First-principles data

r²SCAN predicts that ZnInF5 (zinc indium fluoride) [C2/c] has an incompressibility of 100 GPa.